- Li2GaRhO4 in P2/m: PBEsol bulk modulus 131 GPa
- Rh5Sn in Cmmm: PET-OMAD-S (machine-learned potential) bulk modulus 234 GPa
- C2S2ScY3 in P3m1: PET-OMat-S (machine-learned potential) bulk modulus 108 GPa
- CaLa2O6Zr in R3: SevenNet-l3i5 (machine-learned potential) bulk modulus 102 GPa
- CaPdSn in P4/nmm: SevenNet-l3i5 (machine-learned potential) bulk modulus 40 GPa
- Cd2CsP2Rb in P-3m1: PET-OMat-S (machine-learned potential) bulk modulus 27 GPa
- As4BeSiSnZn in I-4: MACE-MPA-0 (machine-learned potential) bulk modulus 68 GPa
- C4Fe4LaSr3 in I4mm: r2SCAN bulk modulus 67 GPa
- Pd2VW in Cmmm: PBEsol bulk modulus 252 GPa
- BaCoFeP2 in I-4m2: MACE-MPA-0 (machine-learned potential) bulk modulus 95 GPa
- Sc3BSn in Pm-3m: PBEsol bulk modulus 89 GPa
- Al2AsBP2 in P3m1: PET-MAD-S 1.6+D3(BJ) (machine-learned potential) bulk modulus 95 GPa
- Ag2O2Sr in P-3m1: PBEsol bulk modulus 98 GPa
- Al4Cu2Fe in I4/mmm: PBEsol bulk modulus 130 GPa
- AuHfInNb3 in P1: PBEsol bulk modulus 156 GPa
- NiZn8 in I4/mmm: PBEsol bulk modulus 108 GPa
- Sc5InGaN7 in R3m: PBEsol bulk modulus 210 GPa
- B2PbS6Zr in R-3: PBEsol bulk modulus 57 GPa
- Cu2InRh in P4/mmm: PBEsol bulk modulus 166 GPa
- LiO6Rb5 in Imm2: MACE-MPA-0 (machine-learned potential) bulk modulus 22 GPa
- NaAg3HfS4 in P-43m: MACE-MPA-0+D3(BJ) (machine-learned potential) bulk modulus 35 GPa
- Hf6InSc2 in Immm: MACE-MPA-0 (machine-learned potential) bulk modulus 92 GPa
- Nb3Ta2W in R-3m: PET-OMat-S (machine-learned potential) bulk modulus 200 GPa
- TiMo2AlC2 in P63/mmc: PET-OMAD-S (machine-learned potential) bulk modulus 209 GPa